monoclinic Hf4NiGe4 (C2/m, #12) / DFT-r2SCAN / bulk modulus 151 GPa
tetragonal Li2BaSnS4 (I-42m, #121) / r2SCAN+rVV10 / energy of formation -1.47 eV per atom
breyite (CaSiO3) (P-1, #2) / G₀W₀@r2SCAN / theoretical least direct gap by G0W0 with spin-orbit coupling 8.04 eV / theoretical excess of the least direct gap over the band gap by G0W0 with spin-orbit coupling 0.00 eV
β-Mn-type Mo3Al2C, (211) face / DFT (LDA) / work function 4.35 eV
cubic Laves phase LuIr2 / DFT-r2SCAN / mean energy of a set of vacancies 1.88 eV
Sr2MgTeO6 (I4/m), (112) surface / r2SCAN+U+rVV10 / surface energy 1.63 J/m²
rhombohedral AgTaO3 (R-3c, #167), copper interstitial (Cu_{i}) / DFT-r2SCAN (remark: may include the filling of a band) / binding energy of one added Cu atom -2.80 eV
orthorhombic HfSnS3 (Pnma, #62) / r2SCAN+rVV10 / shear modulus 21 GPa / Young's modulus 53 GPa
orthorhombic NaTaO3 (Pnma, #62), (010) face / DFT-r2SCAN (remark: may be polar) / surface energy 1.79 J/m²
rhombohedral TlAsTe2 (R3m, #160) / r2SCAN+rVV10 / bulk modulus 38 GPa
monoclinic CaAl2O4 (P2_1/c, #14), cobalt interstitial (Co_{i}) / DFT-r2SCAN / binding energy of one added Co atom -4.15 eV / volume that one added Co atom takes up 3.6 Å³ / change of the cell's net moment with one Co atom added 1 μB
monoclinic NaCu11(PO4)4 (Cm, #8) / r2SCANh / energy of formation -1.41 eV per atom
β-BaB4O7 / DFT-HSE06 / theoretical band gap 8.39 eV
rhombohedral Sm2(CN2)3 (R-3c, #167) / r2SCAN+rVV10 / density 3.67 g/cm³ / energy above competing phases 62 meV/atom
alpha-Fe2O3 (R-3c, #167) / r2SCAN+U / energy of formation -1.70 eV per atom [measured: formation enthalpy = -824.2 kJ/mol (haematite, 298.15 K)]
tetragonal Pd15PtSn4 (P4/mmm, #123) / DFT-r2SCAN / energy of formation -0.40 eV per atom
tetragonal MgBeSi2P4 (I-42m, #121) / r2SCAN+rVV10 / shear modulus 53 GPa / Young's modulus 132 GPa
hexagonal DyBeGe (P-6m2, #187) / DFT-r2SCAN / elongation of the equilibrium shape 1 / flatness of the equilibrium shape 1.064 / mean surface energy of the equilibrium shape 1.51 J/m² / formation energy of a 5 nm particle -0.544 eV per atom / sphericity of the equilibrium shape 0.93
orthorhombic NaNpO4 (Cmmm, #65) / DFT-r2SCAN / volume 14.2 Å³ per atom
tetragonal Sc2TiN3 (I4/mmm, #139), (001) face / DFT-r2SCAN / surface energy 1.29 J/m²
tetragonal Mg2Ir5GaB2 (P4/mbm, #127) / DFT-r2SCAN / energy of formation -0.58 eV per atom
Ga2V3O8 (Cmce) / r2SCAN+rVV10 / volume 10.6 Å³ per atom
Ca3Ga2O6 (I4/mmm), (001) surface / DFT-r2SCAN / semilocal ionisation energy 4.79 eV / semilocal electron affinity 2.57 eV
monoclinic FeRh6In3 (P2_1/m, #11) / DFT-r2SCAN / volume 15.4 Å³ per atom
monoclinic K3B5PO11(OH)2 (P2/c, #13) / DFT-r2SCAN (remark: the magnetic order is undecided) / net moment 0.04 μB per atom
stannite Ag2CdGeSe4 (I-42m, #121), (001) face / r2SCAN+rVV10 / ionization potential 5.26 eV
NaNd(CO3)2 (Pmc21) / DFT-r2SCAN / shear modulus 37 GPa / Young's modulus 96 GPa
tetragonal Pr2HoSi2 (P4/mbm, #127) / DFT-r2SCAN / mean energy of a set of vacancies 1.87 eV
monoclinic Fe3CoGa (Cm, #8) / r2SCAN+rVV10 / density 8.32 g/cm³ / energy above competing phases 59 meV/atom / cohesive energy 4.68 eV/atom / states at Fermi level 0.45 per eV per atom
Sc12Cu5In (Immm) / DFT-r2SCAN / energy of formation -0.23 eV per atom
monoclinic La12BiSb3O28 (C2/m, #12) / r2SCANh / volume 15.1 Å³ per atom
Ni2RhS4 (Imma) / DFT-r2SCAN / bulk modulus 95 GPa